1. Ta_Ru defect 4.2 Å beneath the CsCl-type RuSi(110) surface with mixed Ru/Si termination: rev-vdW-DF2 height of Ta relative to the top atomic plane of the clean surface -4.09 Å, Ta displacement from the ideal lattice site 0.16 Å, d_min(Ta–Si) 2.61 Å, d_min(Ta–Ru) 2.87 Å, atoms-in-molecules (AIM) charge of tantalum 0.86 e, maximum atomic displacement d_max in the host 0.16 Å
2. substitutional Ta at the Rh site 2.3 Å below the Al/Rh-terminated RhAl(110) surface: rev-vdW-DF2 height of Ta relative to the top atomic plane of the clean surface -1.81 Å, Ta displacement from the ideal lattice site 0.44 Å, d_min(Ta–Rh) 2.51 Å, d_min(Ta–Al) 2.73 Å, atoms-in-molecules (AIM) charge of tantalum 0.60 e, maximum atomic displacement d_max in the host 0.48 Å
3. Ta in place of one Si atom 2.7 Å below the Si-terminated hexagonal MoSi2(10-11) surface: rev-vdW-DF2 height of Ta relative to the top atomic plane of the clean surface -2.69 Å, Ta displacement from the ideal lattice site 0.09 Å, d_min(Ta–Mo) 2.63 Å, d_min(Ta–Si) 2.68 Å, atoms-in-molecules (AIM) charge of tantalum 0.82 e, maximum atomic displacement d_max in the host 0.21 Å
4. single Ta_Si defect 3.2 Å beneath the Si-terminated Mo₃Si(110) surface: rev-vdW-DF2 height of Ta relative to the top atomic plane of the clean surface -3.16 Å, Ta displacement from the ideal lattice site 0.08 Å, d_min(Ta–Mo) 2.70 Å, atoms-in-molecules (AIM) charge of tantalum 0.55 e, maximum atomic displacement d_max in the host 0.13 Å
5. single tantalum atom substituted into the titanium lattice 2.2 Å beneath the (0001) face: rev-vdW-DF2 (remark: magnetic, but relaxed without spin) height of Ta relative to the top atomic plane of the clean surface -2.14 Å, Ta displacement from the ideal lattice site 0.03 Å, d_min(Ta–Ti) 2.77 Å, atoms-in-molecules (AIM) charge of tantalum -1.66 e, maximum atomic displacement d_max in the host 0.06 Å
6. Ta substituting for one Si atom in the outermost atomic layer of Si-terminated IrSi(011), cell edges b₀ < a₀ < c₀: rev-vdW-DF2 height of Ta relative to the top atomic plane of the clean surface 0.44 Å, Ta displacement from the ideal lattice site 0.46 Å, d_min(Ta–Ir) 2.52 Å, d_min(Ta–Si) 2.83 Å, atoms-in-molecules (AIM) charge of tantalum 1.20 e, maximum atomic displacement d_max in the host 0.20 Å
7. single tantalum atom substituted into the tungsten lattice 4.4 Å beneath the (110) face: rev-vdW-DF2 height of Ta relative to the top atomic plane of the clean surface -4.41 Å, Ta displacement from the ideal lattice site 0.00 Å, d_min(Ta–W) 2.76 Å, atoms-in-molecules (AIM) charge of tantalum 0.69 e, maximum atomic displacement d_max in the host 0.02 Å
8. substitutional Ta at the Al site 4.9 Å below the Al/Sc-terminated Al₃Sc(111) surface: rev-vdW-DF2 height of Ta relative to the top atomic plane of the clean surface -4.89 Å, Ta displacement from the ideal lattice site 0.03 Å, d_min(Ta–Al) 2.82 Å, d_min(Ta–Sc) 2.93 Å, atoms-in-molecules (AIM) charge of tantalum -0.68 e, maximum atomic displacement d_max in the host 0.10 Å
9. single tantalum atom substituted into the molybdenum lattice 1.4 Å beneath the (100) face: rev-vdW-DF2 height of Ta relative to the top atomic plane of the clean surface -1.41 Å, Ta displacement from the ideal lattice site 0.02 Å, d_min(Ta–Mo) 2.57 Å, atoms-in-molecules (AIM) charge of tantalum 0.54 e, maximum atomic displacement d_max in the host 0.10 Å
10. single tantalum atom substituted into the copper lattice 1.8 Å beneath the (100) face: rev-vdW-DF2 height of Ta relative to the top atomic plane of the clean surface -1.63 Å, Ta displacement from the ideal lattice site 0.12 Å, d_min(Ta–Cu) 2.58 Å, atoms-in-molecules (AIM) charge of tantalum 1.03 e, maximum atomic displacement d_max in the host 0.17 Å
11. CoSi₂(111) slab with one Ta atom substituted at the Co site 0.7 Å below its Si-terminated surface: rev-vdW-DF2 height of Ta relative to the top atomic plane of the clean surface -0.28 Å, Ta displacement from the ideal lattice site 0.40 Å, d_min(Ta–Si) 2.59 Å, atoms-in-molecules (AIM) charge of tantalum 0.85 e, maximum atomic displacement d_max in the host 0.58 Å